Calculated properties

formula, space group, system, functional, remark, result
ZrO2, I41/amd, on the lattice of TiO2, rev-vdW-DF2, -, minimum optical phonon frequency ω_min at the Γ point (imaginary modes negative) -161.8 cm⁻¹
orthorhombic Pb2SrBaO6, "Cmmm, No. 65", -, PBE, -, G_VRH 50.66 GPa; E_Hill 130.3 GPa; Poisson's ratio (Voigt–Reuss–Hill average) 0.286; isotropic aggregate VP 4.695 km s⁻¹; transverse acoustic velocity vT in polycrystalline form 2.570 km s⁻¹; θD from elastic constants 339.1 K
Ta3VO8, Cmmm, -, vdW-DF-C09, -, average DOS within approximately ±0.4 eV of the Fermi level 0.402 states/eV per atom; spin polarization near the Fermi level 24.23 %; maximum spin magnetic moment on a single atom 2.218 Bohr magnetons
hexagonal MoZrN2, "P-6m2, No. 187", -, WC, -, minimum optical phonon frequency ω_min at the Γ point (imaginary modes negative) 129.8 cm⁻¹
tetragonal NbHfC2, "P4/mmm, No. 123", -, PET-MAD-S 1.6 (machine-learned potential), -, V/N 11.8 Å³ per atom
hexagonal boron nitride, "P6_3/mmc, No. 194", +1% biaxial strain parallel to (0001), r2SCAN+rVV10, -, minimum optical phonon frequency ω_min at the Γ point (imaginary modes negative) 30.67 cm⁻¹
rhombohedral Si7C4Ge3, "R3m, No. 160", -, PET-MAD-S 1.6 (machine-learned potential), -, minimum optical phonon frequency ω_min at the Γ point (imaginary modes negative) 62.84 cm⁻¹
Na12Hg2CuAgO8, Amm2, -, PBE, -, formation energy -1.00 eV atom⁻¹
ZnHfF6, Fm-3m, -, PBE, doubtful, hole effective mass (harmonic mean over directions) 1.186 m₀
orthorhombic AlB3N4, "Pmm2, No. 25", pressurized to 2 GPa, LDA, -, V/N 9.2 Å³ per atom
orthorhombic Sn3HfO8, "Cmmm, No. 65", -, PBEsol, -, V/N 10.9 Å³ per atom
tetragonal Zn2AuMn, "P4/mmm, No. 123", -, PBEsol, -, lattice parameter a 2.774 angstrom; unit-cell parameter c 7.321 angstrom; mass per unit volume 11.28 g/cm³; average distance from each atom to its closest neighbor 2.638 angstrom
Mg6S2Se3Te, P3m1, -, HSE06@PBE, -, theoretical smallest valence-to-conduction band gap at the same k-point 2.144 eV
cubic MnFe, "Pm-3m, No. 221", pressurized to 10 GPa, MS2, -, net spin moment 1.52 μB per atom
orthorhombic ZnGeH6, "Imma, No. 74", -, GLLB-SC, -, hole effective mass (harmonic mean over directions) 0.464 m₀
SnGeO4, Cmmm, +3% uniaxial strain along [001], GW (G₀W₀@PBE), -, theoretical Eg 2.26 eV